DFT results

Formula	Symmetry	System	Theory	Remark	Result
slab model of the tetragonal HfO<sub>2</sub> (101) surface (P42/nmc, free-standing, 5 cation layers)	-	hkl in the 3.6 × 3.6 × 5.2 Å cell setting, 1×2 surface supercell, pristine surfaces	r2SCAN+rVV10	not checked against measurements; it may have no barrier to the lower form; only metastable	surface stress along the 7.13 Å cell edge (tensile positive) 3.43 N/m; in-plane surface stress normal to the 7.13 Å lattice vector (positive = tensile) 4.88 N/m; absolute shear surface stress along the 7.13 Å lattice vector 0.02 N/m
CH<sub>3</sub>I(ads) → CH<sub>3</sub>(ads) + I(ads) on the Mo(111) surface	-	-	RPBE//rev-vdW-DF2	not checked against measurements	energy of reaction with all species adsorbed separately -1.98 eV
α-cristobalite SiO<sub>2</sub>(101) with 4.9 F atoms per nm²	-	ligand transfer F* + SiHCl(CH3)2 → Cl* + SiHF(CH3)2, which hands Cl to a top Si atom (originally bonded to 3 O and 1 F), 1.63 nm² slab cell	transition-state theory on RPBE//r2SCAN+rVV10	r2SCAN+rVV10 missed its lab check on barriers	log10 of the rate per vacant site in s⁻¹ for barrier crossing from the gas phase, 1 Torr and 150 °C -25.7; log10 of the rate per vacant site in s⁻¹ for barrier crossing from the gas phase, 1 Torr and 250 °C -20.7; log10 of the rate per vacant site in s⁻¹ for barrier crossing from the gas phase, 1 Torr and 350 °C -17.2
AlN(10-10), with one NH2 on each top Al and one H on each top N	-	band of the bend of NH bonded to Al and Mo (mixed with the antisymmetric Mo-O stretch of O bonded to Mo; one mode per cell) at the reacting site after the step N-H* + MoO2Cl2 → N-MoO2Cl* + HCl, 0.9 nm² cell	r2SCAN+rVV10	not checked against measurements; the product may have lower forms	per-cell infrared absorption intensity for light polarized normal to the surface 100 km/mol
a Si dangling bond (backed by two Si and one Ge) near the interface of SiO2 on Si0.5Ge0.5(001) strained to Si	-	0.8 Å into the Si0.5Ge0.5 from interface 2, total charge 0, reaction: Si• + H2O → Si-OH + H	RPBE + transition-state theory with a kT/h prefactor	one path at one site in one model; the released atom ends up bonded, not free; not checked against measurements	common logarithm of the forward rate coefficient in s⁻¹, with zero-point correction, at 125 °C 2.6; common logarithm of the forward rate coefficient in s⁻¹, with zero-point correction, at 400 °C 7.1; log10 k<sub>r</sub> (s⁻¹, ZPE-corrected, T = 125 °C) -5.9; log10 k<sub>r</sub> (s⁻¹, ZPE-corrected, T = 400 °C) 2.0
polar orthorhombic (Pca21) Hf0.5Zr0.5O2 with Sr on 3.12% of the cation sites and compensating vacancies on 1.56% of the O sites	-	(111) film at +1% biaxial strain, one quasi-random Zr16Hf15SrO63 cell	LDA	not checked against measurements	a-axis length 5.226 angstrom; unit-cell edge b 5.025 angstrom; c-axis lattice constant 5.053 angstrom
hydroxylated (0001) surface of α-Al<sub>2</sub>O<sub>3</sub> with a bridging OH density of 15.3 nm⁻²	-	surface O atom (bonded to H and Al, and to Si of the adsorbate; donating an H bond to O; 0.3 Å above the adsorbate-free surface's top heavy atom) beside intact adsorbed SiF4, 0.73 nm⁻² coverage	r2SCAN ΔSCF on r2SCAN+rVV10 geometries	its lab check passed, but had no case like this; a bond of the surface opens	BE(O 1s) relative to E<sub>vac</sub> of the surface prior to adsorption (single-line experimental calibration) 537.21 eV; oxygen 1s core-electron binding energy shift (ΔCEBE) from the same level in the substrate 2.97 eV; initial-state O 1s chemical shift referenced to the substrate signal 2.31 eV; final-state contribution to the O 1s core-level shift relative to the substrate peak 0.66 eV
IrO2	P42/mnm	H trapped at a vacancy of O, H next to 3 Ir and 1 O	PBEsol on rescaled r2SCAN geometries	not checked against measurements	binding energy E<sub>b</sub> between the vacancy and the H interstitial (zero-point vibrations omitted, positive if binding is favourable) 0.79 eV; H–vacancy binding energy (relative to interstitial H, positive for attraction, with r2SCAN ZPE correction) 0.94 eV
LaNiO<sub>3</sub>(001)/wz-AlN(0001)/LaNiO<sub>3</sub>(001) heterostructure in short circuit with NiO<sub>2</sub> electrode termination at both interfaces	-	8 cation planes thick, cubic perovskite LaNiO3 strained to fit the film, single domain	r2SCAN+rVV10	not checked against measurements; an electrode reconstructed; an interface reacted	out-of-plane zero-field polarization of the structure at the film center, relative to the layered hexagonal phase 135.4 μC cm⁻²; out-of-plane strain at the film center relative to bulk with the same in-plane lattice parameters 0.0 %
gaseous SiH2ClI	-	name: chloroiodosilane	CCSD(T)//ωB97X-D3(BJ)	not checked against measurements	electron affinity (adiabatic) 0.73 eV; anion vertical detachment energy 2.44 eV
amorphous In-Ga-Zn oxide (In:Ga:Zn = 2:2:1)	-	Ga atom (bonded to 4 O at 1.83 to 1.86 Å) (the 2nd highest in coupling of 3 such), defect-free, quenched sample 8	LAK on r2SCAN geometries	such values missed their lab check; a learned potential made the glass	⁷¹Ga quadrupole coupling constant (C_Q) 6.3 MHz
underdense amorphous InGaZnO<sub>4</sub> of density 4.75 g/cm³	-	O vacancy holding one H (charge 0; as H on metal; the missing O was bonded to 2 Ga and 1 Zn; nearest metals Zn at 1.7 Å, Ga at 1.7 Å, Ga at 2.7 Å, Ga at 3.6 Å and In at 3.8 Å)	r²SCAN	not checked against measurements; a learned potential made the glass; it may ionize in a larger cell; this form is never the stable one in HSE06	square root of the second central moment of the full EPR spectrum due to In, Ga and H hyperfine interactions 93.0 mT; square root of the second central moment of the full EPR spectrum due to In, Ga and H hyperfine interactions without the nucleus contributing most 54.9 mT; spin participation ratio (as a fraction of a cell of about 170 atoms) 0.048
CoCl<sub>2</sub> bulk	R-3m	etch reaction CoCl2(s) + DME(g) → CoCl2(DME)(g) (DME = 1,2-dimethoxyethane)	HSE06-D3(BJ)//r2SCAN+rVV10	only r2SCAN+rVV10 has a lab check's verdict	net reaction energy per atom removed 0.94 eV
6.25 cat.% Ga + 6.25 cat.% Sc co-doped tetragonal ZrO<sub>2</sub> (P42/nmc) with compensating O vacancies on 3.12% of O sites	-	relaxed lattice parameters and positions (zero stress), one Zr<sub>28</sub>Ga<sub>2</sub>Sc<sub>2</sub>O<sub>62</sub> SQS, no configurational averaging	r²SCAN	not checked against measurements	smallest pseudocubic lattice constant 5.089 angstrom; intermediate pseudocubic lattice parameter 5.103 angstrom; length of the longest pseudocubic cell edge 5.122 angstrom
C interstitial near SiO<sub>2</sub> on polar-face 4H-SiC	-	0.7 Å into the 4H-SiC from interface 2, the C face, (000-1), of 4H-SiC against SiO2, bonded to 1 C + 3 Si at charge +2, bonded to 1 C + 1 H + 2 Si at charge -2, Fermi level at the VBM of 4H-SiC, against graphite	r²SCAN	one site in one model; the defect moves or rebonds away from this site; its depth differs with its charge; not checked against measurements	formation energy (q = -1) 6.09 eV; formation energy (q = -2) 9.38 eV
gas-phase dissociative ionization e⁻ + AlCl3(NHMe2) → AlCl3⁺ + HNMe2 + 2 e⁻	-	-	B2GP-PLYP-D3(BJ)//ωB97X-D3(BJ)	not checked against measurements	thermodynamic threshold (T = 0 K) 13.28 eV
gaseous MoCpCl(CO)	-	name: carbonylchloro(cyclopentadienyl)molybdenum	ωB97M-V without VV10//ωB97X-D3(BJ)	not checked against measurements	mean electronic polarisability at zero frequency 18.0 Å3
otherwise H-terminated 4H-SiC(0001) with bilayer steps	-	reaction PH2* → PH* + H* (decomposition of an adsorbed fragment; the group's H moves to a surface C atom that is two bonds from its site) at two neighbouring atoms of a step's edge (C-PH2 and bare C), in-plane supercell area 2.62 nm²	ωB97M-V//r2SCAN+rVV10	not checked against measurements	reaction energy (ΔE<sub>rxn</sub>) -1.13 eV
Ni(110) slab, initially bare, with H surface coverage of 11.8 atoms per square nanometre	-	0.68 nm² slab cell	r2SCAN+rVV10	its electronic state is in doubt	back bonds broken per computational cell 0.0
cubic gallium(III) arsenide	-	Ta substitutional on Ga	DD-RSH-CAM	-	shortest Ta–As separation, defect charge +2 2.48 angstrom; magnitude of the Ta displacement from its lattice site for defect charge +2 0.11 angstrom; shortest Ta–As separation, defect charge +1 2.50 angstrom; magnitude of the Ta displacement from its lattice site for defect charge +1 0.10 angstrom; shortest Ta–As separation, defect charge 0 2.50 angstrom; magnitude of the Ta displacement from its lattice site for defect charge 0 0.05 angstrom
indium(III) arsenide	F-43m, no. 216	intrinsic SF on (111), n-type, carrier concentration 2×10²⁰ cm⁻³	PBEsol on r2SCAN geometries	not checked against measurements	planar fault energy 33.6 mJ/m²
surface-bound CH<sub>3</sub>CH(CH<sub>3</sub>)NCHCH<sub>3</sub> on aluminum-terminated θ-CuAl<sub>2</sub>(001)	-	-	detailed balance with unit sticking on rev-vdW-DF2	this method missed its lab check on binding energies	log10 k<sub>des</sub>(200 °C) in s⁻¹ -3.4; log10 k<sub>des</sub>(300 °C) in s⁻¹ 0.5; log10 k<sub>des</sub>(400 °C) in s⁻¹ 3.2
gaseous WMe3⁻	-	triplet, anion of: trimethyltungsten	ωB97X-D3(BJ)	-	ZPE correction 2.767 eV
gas-phase dissociation PhNO2 → Ph + NO2	-	parent molecule: nitrobenzene	B2GP-PLYP-D3(BJ)//ωB97X-D3(BJ)	not checked against measurements	BDE at 0 K 3.07 eV
gaseous SbH2(OiPr)	-	name: dihydrido(isopropoxo)antimony	B2GP-PLYP-D3(BJ)//ωB97X-D3(BJ)	not checked against measurements; the ion is at best metastable	adiabatic IP 8.69 eV
neutral Cr atom interacting with a neutral Co atom in vacuum	-	lowest-energy state found, zero impact parameter, as a function of c.m. collision energy	scalar-relativistic ωB97M-V	not checked against measurements	internuclear separation at closest approach for E = 1 eV 1.804 angstrom; internuclear separation at closest approach for E = 3 eV 1.595 angstrom; internuclear separation at closest approach for E = 10 eV 1.318 angstrom; internuclear separation at closest approach for E = 30 eV 1.117 angstrom; internuclear separation at closest approach for E = 100 eV 0.899 angstrom; internuclear separation at closest approach for E = 300 eV 0.699 angstrom
non-crystalline Si<sub>3</sub>N<sub>4</sub> with surface concentrations [NH<sub>2</sub>] = 4.3 nm⁻² and [NH] = 4.3 nm⁻²	-	etch step (*N)3Si(NH2) + HF(g) + H2O(g) → (*N)2SiF(NH2) + *NH + H2O(g) (HF breaking the Si-N back bond, with H2O as the proton's relay), Si center with Si-N distances of 1.72, 1.75, 1.77 and 1.77 Å before reaction, 1.77 Å bond cleaved, 1.16 nm² simulation cell	RPBE//r2SCAN+rVV10	not checked against measurements; one patch of a glass that a learned potential made; one site of one small amorphous model; the surface is metastable, as it has a lower form	ΔE<sub>ads</sub> of the co-adsorbed reactant pair (negative if favorable) -0.68 eV
interstitial oxygen near the interface of SiO<sub>2</sub> on Si<sub>3</sub>N<sub>4</sub>	-	amorphous Si<sub>3</sub>N<sub>4</sub> layer, 2.4 Å away from interface 1, bonded to 2 silicon atom(s) when the charge is 0 and 2 when it is -2	HISS	one site in one model; the same calculation in HSE06 missed its lab check	E(0/-2) − E<sub>V</sub>, with E<sub>V</sub> of amorphous Si<sub>3</sub>N<sub>4</sub> 2.46 eV
CH<sub>3</sub> on EtCp-precovered Ru(0001) (1.9 EtCp/nm²)	-	slab cell with a surface area of 1.59 nm²	r2SCAN+rVV10//rev-vdW-DF2	the same calculation in rev-vdW-DF2 missed its lab check on clean surfaces; the clean surface's cell may differ in width	E<sub>ads</sub> − E<sub>ads</sub>(clean surface), positive if weaker 0.24 eV
bare, unpassivated (10-10) GaN	-	Si atom (in ClH2Si; bonded to 2 H and Cl, and to N of the surface) of reacted SiH2Cl2 (split into ClH2Si (on Ga and N) and Cl (on Ga)), 1.01 nm⁻² coverage	HSE06 ΔSCF on r2SCAN+rVV10 geometries	not checked against measurements; other products may be lower	Si 2p3/2 core-level shift relative to Si bonded to 2 H and 2 Cl in gas-phase SiH<sub>2</sub>Cl<sub>2</sub> -2.05 eV
gas-phase dissociative electron attachment e⁻ + InMe(NH3) → In(NH3)⁻ (as loosely held pieces) + CH3	-	-	r2SCAN-D4//ωB97X-D3(BJ)	not checked against measurements	thermodynamic threshold (T = 0 K) 1.76 eV
an adlayer of OH on Al-terminated γ-TiAl(110)	-	1.37 nm² cell	rev-vdW-DF2	not checked against measurements; the surface itself rearranges; lies above a mixture of thinner and denser layers in rev-vdW-DF2	mean formation energy per adsorbate at 4.4 per nm², against H<sub>2</sub>O(g) and H<sub>2</sub>(g) -1.43 eV; mean formation energy per adsorbate at 6.6 per nm², against H<sub>2</sub>O(g) and H<sub>2</sub>(g) -1.44 eV